Calculated properties

| Compound | Symmetry | System | Functional | Remark | Density of states within about 0.2 eV of the Fermi level [states/eV per atom] |
|---|---|---|---|---|---|
| Y₂RuNi intermetallic | Fm3̄m, cubic | (110) facet, 9.5-Å-thick slab | PBEsol | doubtful | 0.783 |
| MgScPt intermetallic | Pnma, orthorhombic | (001) facet, 16.5-Å-thick slab | HISS | - | 0.448 |
| PtAg2 | P-3m1 | (10-11) surface, 4.6 Å film | LDA | - | 0.506 |
| SrScAs (strontium scandium arsenide) | I4/mmm, tetragonal | (100) facet, 8.7-Å-thick slab | r2SCAN+SOC | - | 0.973 |
| Mg6Pt5Ag | - | (001) film, about 14 Å thick ({101} on the underlying tetragonal axes), with In for the outermost Mg | LDA | - | 0.301 |
| Sc4AsS3 | I4/mmm | (100) surface, 7.8 Å film | HSE06 | doubtful | 0.385 |
| FeAs₄ (iron arsenide) | C2/m, monoclinic | (001) facet, 9.3-Å-thick slab | PBEsol | - | 0.556 |
| Sr4SnP | P4/mmm | (101) surface, 13.1 Å film | PBEsol | - | 0.567 |
| HfIr₂Zn intermetallic | Fm3̄m, cubic | (110) facet, 8.8-Å-thick slab | optB86b-vdW | - | 0.469 |
| Zr₃MoRu₂Si₃ (zirconium molybdenum ruthenium silicide) | Amm2, orthorhombic | (010) facet, 5.9-Å-thick slab | PBEsol | - | 0.890 |
| Ti2TaMn | P4/mmm | (110) surface, 12.6 Å film | r²SCAN | - | 0.906 |
| B2 YbIr | - | (110) facet, 6.9-Å-thick slab | PBEsol | doubtful | 4.205 |